Within HSE06-D3(BJ)//r2SCAN+rVV10, the reaction CH2* → CH* + H* (decomposition of an adsorbed fragment; the group's H moves to a surface Si atom that is two bonds from its site) bridging the two atoms of one dimer (Si and Si) on otherwise clean Si(001)-(2×1) surface (2.36 nm² supercell) (remark: not checked against measurements) is found to have an E_rxn of 0.70 eV.
Within PBEsol ΔSCF on r2SCAN+rVV10 geometries, an F atom (bonded to Mo, and to Al of the surface; F-Mo 2.26 Å, F-surface Al 1.81 Å; one of 2 alike) of intact adsorbed MoF6 on RuAl(110) (clean surface) (areal coverage of 1.00 per square nanometer) (remark: not checked against measurements; partly dissociated, with a bond stretched by over 18%; at best metastable, as a reacted form is lower) is found to have a ΔBE(F 1s) vs. F bonded to Mo in MoF6(g) (adsorbate-free surface work function Φ added) of -4.02 eV.
A pair made of an interstitial H atom and an Al-for-In substitution (H_i–Al_In) in bixbyite In2O3 (charge +1, C1 symmetry, local vibrational mode: the 2nd highest of 4, a bend or wag of H across its bond to O) was studied in DFT-r2SCAN, where its fractional contribution of the defect's hydrogen atom to the kinetic energy of the mode equals 0.96 and its angle of the mode eigenvector to a ⟨100⟩ axis at the defect's hydrogen atom equals 26 deg.
the gas-phase reaction e + IrH → H⁺ + Ir + 2e was studied in CCSD(T)//ωB97X-D3(BJ) (remark: not checked against measurements; includes a large, rough spin-orbit shift), where its thermodynamic threshold energy at 0 K equals 16.66 eV.
A C atom (in C6H19GaN3; bonded to 3 H and N; C-N 1.48 Å; one of 2 alike) of reacted Ga(NMe2)3 (turned into C6H19GaN3 (with H from the slab, on O)) on (101)-oriented α-cristobalite SiO2 with a single-silanol surface concentration of 4.9 × 10¹⁴ cm⁻² (areal coverage of 0.61 per square nanometer) was studied in HSE06 ΔSCF on r2SCAN+rVV10 geometries (remark: its lab check passed, but had no case like this; other products may be lower), where its C 1s core ionization energy (relative to the vacuum level of the surface with no adsorbate, calibrated using one experimental peak) equals 291.94 eV.
Within r2SCAN+rVV10, atomic Cl adsorbed on W(110), with half a layer of O in threefold hollows (2×1) (coverage 0.88 per nm²) (remark: not checked against measurements) is found to have an adsorption energy (negative if bound) of -3.96 eV and an adsorption energy E_ads, with ½ E(Cl2) as the adsorbate reference of -2.65 eV.
Within ωB97M-V//PBE0-D3(BJ), the gas-phase reaction Si(SiH3)F3 → Si(SiH3)F2 + F is found to have a bond strength as the dissociation enthalpy at T = 298 K of 662.4 kJ/mol, a reaction Gibbs free energy at 298 K and 1 bar of 616 kJ/mol, a reaction Gibbs free energy at 500 K and 1 bar of 584 kJ/mol and a reaction Gibbs free energy at 700 K and 1 bar of 552 kJ/mol.
aqueous Si-O scission with NH2O⁻ as the etching species (SiF3-OSiH3 cluster for SiO2) (explicit solvation by 3 further H2O, 1 mol dm⁻³ etchant, by an associative mechanism) was studied in DLPNO-CCSD(T)/CBS//B3LYP-D4 plus ωB97M-V/SMD solvation (remark: this method missed its lab check), where its free energy of activation ΔG_act (25 °C, max. rise from reactants or any prior minimum) equals 63.1 kJ/mol and its decadic logarithm of the Eyring–Polanyi rate per bond in s⁻¹ at 25 °C with etchant at 1 mol dm⁻³ equals 1.7.
Within HSE06-D3(BJ)//r2SCAN+rVV10, dicarbonyl(methylcyclopentadienyl)(nitrosyl)molybdenum adsorbed on a-Si3N4 surface bearing 4.3 NH2 groups and 4.3 NH groups per nm² (surface cell area 1.16 nm²) (remark: not checked against measurements; one patch of a glass that a learned potential made; the slab has a lower form) is found to have an energy of molecular adsorption, with negative values meaning bound of -1.00 eV.
Sr_i in a-SiN:H ([H] = 20 at.%) (in the 0 charge state, mean over the most stable site of each cell) was studied in HSE06 on r2SCAN geometries (remark: not checked against measurements; the glass is a bond-switching model; the guest binds to a flaw of the glass in some cells), where its solution energy relative to a free Sr atom equals -3.68 eV.
An O atom (bonded to 2 In and 1 Ga; 3.77 Å from the defect) at an O vacancy holding one H (charge +1; as H on metal; the missing O was bonded to 1 In, 1 Ga and 1 Zn; nearest metals Ga at 2.0 Å, In at 2.3 Å, Zn at 2.5 Å, Ga at 2.8 Å and Ga at 3.2 Å) in amorphous InGaZnO4 (a-InGaZnO4) was studied in DFT-r2SCAN (remark: not checked against measurements; a learned potential made the glass; without the cell's charged background, about 0.2 eV higher per unit of positive charge; with the core hole its sign may differ), where its initial-state contribution to the O 1s binding energy shift from the average over O atoms in the defect-free film equals -0.39 eV and its defect-induced initial-state shift in the O 1s binding energy of the same atom equals 0.19 eV.
Si(nPr)Cl3 adsorbed on amorphous HfO2 with 6.7 OH per nm² (adsorbed without dissociation, 0.84/nm²) was studied in r2SCAN+rVV10 (remark: one small patch, and a learned potential made the glass; at best metastable, as a reacted form is lower in r2SCAN+rVV10), where its surface deformation energy equals 0.02 eV, its adsorbate strain energy (distortion/interaction analysis) equals 0.02 eV, its interaction energy of adsorbate and substrate frozen in their adsorbed geometries equals -0.96 eV and its non-local van der Waals contribution to the adsorption energy equals -0.55 eV.
N bound to a monovacancy in Nb [Im-3m] (exposed to NH3 and H2 at 1 bar each, equilibrium vacancy population, compound formation suppressed) was studied in DFT-r2SCAN (remark: not checked against measurements), where its common logarithm of the equilibrium N-to-host atom ratio in solid solution at 100 °C equals -2.3.
The etch step SOCl2(g) → Cl (on 1 Ti) + SOCl (on 1 O and 1 Ti) (SOCl2 breaking its S-Cl bond) on bare (101)-oriented anatase TiO2 surface (cell area 1.16 nm²) was studied in r2SCAN+rVV10, where its scissile Cl–S bond length in the transition structure equals 2.61 Å.
An O atom (bonded to 1 In and 3 Zn; 3.78 Å from the defect) at an O vacancy (charge 0; the missing O was bonded to 3 In and 1 Zn; nearest metals In at 2.0 Å, In at 2.0 Å, In at 2.7 Å, Zn at 2.7 Å and Zn at 2.9 Å) in amorphous In-Zn mixed oxide with a molar In-to-Zn ratio of 1:3 was studied in DFT-r2SCAN (remark: such values missed their lab check; a learned potential made the glass; it may ionize in a larger cell), where its ¹⁷O quadrupole coupling constant (C_Q) equals 2.92 MHz and its quadrupolar asymmetry parameter η_Q equals 0.43.
Within r2SCAN-D4//ωB97X-D3(BJ), the reaction HCO(g) → CO(g) + H(g) (remark: not checked against measurements) is found to have a dissociation energy at 0 K of 0.94 eV.
the reaction Al(CH3)ClF* → Al(CH3)Cl* + F* on Al-terminated γ-TiAl(110) was studied in optB88-vdW//rev-vdW-DF2 (remark: the same calculation in rev-vdW-DF2 missed its lab check), where its energy barrier for the surface reaction from the adsorbed initial state equals 0.59 eV and its transition-state energy relative to the gas-phase reactant equals -1.23 eV.
An added N atom (bonded to 1 H at 1.02 Å, 1 Zn at 2.07 Å and 3 In at 2.15 to 2.36 Å; 2.6 Å into the amorphous In3GaZn2O8 from the interface) at N on O's site with added H (charge 0; 2.4 Å into the amorphous In3GaZn2O8 from the interface) in a stack of amorphous HfO2 on amorphous In3GaZn2O8 was studied in r2SCAN ΔSCF on HSE06 geometries (remark: atoms' shifts narrowly missed their lab check; one small model of the interface; a lower structure may be missing), where its N 1s core-level binding energy referenced to the a-In3GaZn2O8 VBM (calibrated against one experimental line) equals 395.47 eV.
An O atom (bonded to 2 In and 1 Ga; 3.32 Å from the defect) at interstitial H (charge +1; as a hydroxyl; nearest metals Zn at 2.4 Å, In at 2.5 Å, Ga at 2.6 Å, Ga at 2.9 Å and In at 2.9 Å) in amorphous InGaZnO_x (In/Ga/Zn molar ratio 3/1/2) was studied in LAK on r2SCAN geometries (remark: such values missed their lab check; a learned potential made the glass; includes a lasting rearrangement of the glass), where its ¹⁷O quadrupole coupling constant (C_Q) equals 4.40 MHz.
An inhibitor layer of butylphosphonic acid (bound by BuPO3H2 + OH* → PC4H10O3* + H2O) on amorphous Al2O3 with 7.2 OH per nm² (1.11 nm² cell) was studied in HSE06-D3(BJ)//r2SCAN+rVV10 (remark: r2SCAN+rVV10 missed its lab check on layers' densities and losses; one patch of a glass that a learned potential made; the slab has a lower form), where its reaction energy per added molecule from 5.4 to 6.3 per nm² equals 3.95 eV.
Within r2SCAN+rVV10, a single Cu adatom at an A step (with a square microfacet), with Co in every second site of its edge, of Cu(111) (remark: the added element's arrangement is assumed) is found to have an E_step − E_terrace (adatom at the lower step edge) of -0.694 eV.
Within DFT-r2SCAN, Al at the Σ13 (510) symmetric tilt grain boundary about [001] in bcc Mo (Mo-site substitution at the loosest site, GB area per solute 0.76 nm²) (remark: this method missed its lab check) is found to have an energy of the segregated solute minus that of the solute on a substitutional site in bulk Mo of -0.09 eV.
A Ga atom (bonded to 4 O; 2.35 Å from the defect) at an O vacancy holding two H (charge +2; as one H on metal and a hydroxyl; the missing O was bonded to 1 Ga and 3 Zn; nearest metals Zn at 1.8 Å, Zn at 1.9 Å, Zn at 2.1 Å, Ga at 2.4 Å and In at 3.4 Å) in amorphous InGaZnO_x (In/Ga/Zn molar ratio 1/2/1) was studied in HSE06 on r2SCAN geometries (remark: such values missed their lab check; a learned potential made the glass), where its ⁷¹Ga quadrupole coupling C_Q (eQV_zz/h) equals 13.1 MHz.
the gas-phase abstraction Ga(CH3)3 + CH3 → Ga(CH2)(CH3)2 + CH4 was studied in PW6B95-D3(BJ)//ωB97X-D3(BJ) (remark: the same calculation in ωB97M-V missed its lab check on activation energies), where its enthalpy barrier at 298 K with respect to the free reactants on the doublet potential energy surface equals 37.5 kJ/mol.